DFT results

Calculations on Cl8Hg2PdRb2 (C2/m, No. 12) with r2SCAN yield a formation enthalpy of -1.27 eV atom⁻¹.